First-principles data

| Formula | Symmetry | Method | Result |
|---|---|---|---|
| tetragonal Ag1 Pd6 Sc1 | P4/mmm, #123 | r2SCAN meta-GGA | Sc 3d electron count per atom (filled states) 1.6; occupied Sc 3d band centre relative to E_F -2.66 eV; Pd 4d electron count per atom (filled states) 9.4; occupied Pd 4d band centre relative to E_F -2.49 eV; Ag 4d electron count per atom (filled states) 9.8; occupied Ag 4d band centre relative to E_F -4.31 eV |
| monoclinic Mo1 O6 Sr2 Ta1 | P21/c, #14 | r2SCAN+U | cell volume per atom 13.1 Å3/atom |
| tetragonal Hf5 Si4 Ta1 | P4/m, #83 | r2SCAN meta-GGA | unscreened plasma energy of the conduction electrons 3.73 eV; lowest plasmon frequency 18.83 eV; solar energy absorption of an opaque layer 48 %; T_lum (film thickness 10 nm) 26 %; hyperbolic bandwidth 0.00 eV; interband ε_2 averaged over 800–2500 nm 27 |
| orthorhombic Co1 Nd1 Si2 | Cmcm, #63 | r2SCAN meta-GGA | elastic constant C11 194 GPa; elastic constant C12 85.4 GPa; elastic constant C13 66.7 GPa; elastic constant C22 227 GPa; elastic constant C23 94.4 GPa; elastic constant C33 222 GPa |
| triclinic Al1 Ca2 F1 O9 Si2 Ti1 | P1, #1 | r2SCAN meta-GGA | average volume of calcium atoms by Bader partitioning 11.8 Å³; average volume of aluminum atoms by Bader partitioning 3.1 Å³; average volume of titanium atoms by Bader partitioning 6.8 Å³; average volume of silicon atoms by Bader partitioning 2.8 Å³; average volume of oxygen atoms by Bader partitioning 14.3 Å³; average volume of fluorine atoms by Bader partitioning 11.5 Å³ |
| BaMg3In3 | Pmmn | r2SCAN meta-GGA | Ba 5p electron count per atom (filled states) 6.0; occupied Ba 5p band centre relative to E_F -13.81 eV; In 5s electron count per atom (filled states) 1.5; occupied In 5s band centre relative to E_F -5.47 eV; In 5p electron count per atom (filled states) 3.1; occupied In 5p band centre relative to E_F -1.90 eV |
| monoclinic Cr1 Cu2 Na2 S4 | Cm, #8 | r2SCAN meta-GGA | net magnetic moment μ 0.27 μB/atom |
| monoclinic Ge1 Sb1 Te2 Y4 | P2/m, #10 | r2SCAN+rVV10 | unscreened plasma energy of the conduction electrons 3.48 eV; minimum principal-axis bare plasma energy ħω_p,min 3.34 eV; lowest plasmon frequency 0.95 eV; transparency window width above the plasmon energy 0.19 eV; solar energy absorption of an opaque layer 63 %; T_lum (film thickness 10 nm) 40 % |
| hexagonal Al23 V4 | P63/mmc, #194 | r2SCAN meta-GGA | V 3d electron count per atom (filled states) 4.2; occupied V 3d band centre relative to E_F -1.91 eV; Al 3p electron count per atom (filled states) 2.1; occupied Al 3p band centre relative to E_F -4.21 eV |
| tetragonal La4 N10 W3 | I4/mmm, #139 | r2SCAN meta-GGA | unscreened plasma energy of the conduction electrons 1.57 eV; minimum principal-axis bare plasma energy ħω_p,min 0.46 eV; lowest plasmon frequency 13.08 eV; solar energy absorption of an opaque layer 62 %; T_lum (film thickness 10 nm) 40 %; hyperbolic bandwidth 0.00 eV |
| tetragonal Au1 Ba1 Cu5 P2 | P4/mmm, #123 | r2SCAN meta-GGA | V_zz at the Ba nucleus -4.63 ×10²¹ V/m²; Ba quadrupolar asymmetry parameter η_Q 0.00; Ba NQCC (absolute value) 26.4 MHz; highest pure quadrupole resonance frequency of barium 13.2 MHz; V_zz at the P nucleus 4.26 ×10²¹ V/m²; P quadrupolar asymmetry parameter η_Q 0.00 |
| trigonal Cl6 Mg1 Pu1 Tl1 | P-31c, #163 | r2SCAN+rVV10 shifted to the HSE06 gap | direct absorption onset at α = 1 μm⁻¹ 3.98 eV; calculated onset energy in excess of the band gap E_g 0.38 eV; direct absorption onset at α = 10 μm⁻¹ 6.18 eV; absorption coefficient at 589 nm from direct transitions 0.00 per μm; ideal PCE at 0.5 μm absorber thickness (direct transitions only) 0.2 % |
| orthorhombic Al3 Au4 Sc2 | Cmce, #64 | r2SCAN meta-GGA | unscreened plasma energy of the conduction electrons 3.13 eV; minimum principal-axis bare plasma energy ħω_p,min 2.39 eV; lowest plasmon frequency 12.21 eV; plasmonic quality factor −ε_1/ε_2 at 633 nm 0.25; solar energy absorption of an opaque layer 39 %; T_lum (film thickness 10 nm) 32 % |
| LaAu4Zn9 | I4/mcm | r2SCAN meta-GGA | average volume of lanthanum atoms by Bader partitioning 23.6 Å³; average volume of gold atoms by Bader partitioning 22.5 Å³; average volume of zinc atoms by Bader partitioning 13.4 Å³ |
| cubic Cr4 Ta1 Zr1 | F-43m, #216 | r2SCAN meta-GGA | small-sphere absorption in water over the 400–700 nm range 8.7 μm²/μm³; small-sphere absorption in water over the 700–1350 nm range 2.2 μm²/μm³ |
| rhombohedral Mg4 Ni5 Sn6 | R3m, #160 | r2SCAN meta-GGA | density of states at the Fermi energy 0.46 per eV per atom |
| orthorhombic Ag5 Ga7 Y1 | Imm2, #44 | r2SCAN meta-GGA | ħω_p 4.61 eV; root mean square (RMS) electron velocity on the Fermi surface 7.51 ×10⁵ m/s; resistivity–mean free path product (ρλ) 18.3 ×10⁻¹⁶ Ω m²; lowest Drude plasma frequency 4.52 eV; maximum Drude plasma frequency 4.67 eV; ρλ along the most favorable axis 17.8 ×10⁻¹⁶ Ω m² |
| triclinic C14H28CoN2O12 | P-1, #2 | r2SCAN+U+rVV10 | incompressibility 22 GPa |
| tetragonal Cu2 F8 K1 | I422, #97 | r2SCAN meta-GGA | average net Bader charge per K atom 0.93 e; average net Bader charge per Cu atom 1.66 e; average net Bader charge per F atom -0.53 e |
| monoclinic C2 O6 Pt1 Rb2 | C2/m, #12 | r2SCAN meta-GGA | E_coh (SOC) 5.04 eV/atom |
| triclinic C12H32N2O20P4Sn6 | P-1, #2 | r2SCAN+rVV10 | first-neighbor distance r(H–O) 0.98 Å; first-neighbor distance r(N–H) 1.04 Å; first-neighbor distance r(H–C) 1.09 Å; first-neighbor distance r(P–O) 1.51 Å; first-neighbor distance r(Sn–O) 2.07 Å |
| tetragonal Ce1 Sb1 Sc1 | I4/mmm, #139 | r2SCAN+rVV10 | interband ε_2 at 0.5 eV 32; interband ε_2 at 0.75 eV 20; interband ε_2 at 1 eV 15; interband ε_2 at 1.25 eV 15; interband ε_2 at 1.5 eV 12; interband ε_2 at 2 eV 7.6 |
| monoclinic F5 Lu1 Ra1 | C2/c, #15 | r2SCAN meta-GGA | CBM effective mass 0.46 m_e |
| orthorhombic As2 Bi2 Ca5 | Cmce, #64 | r2SCAN+rVV10 | ρλ along the worst axis 84.5 ×10⁻¹⁶ Ω m² |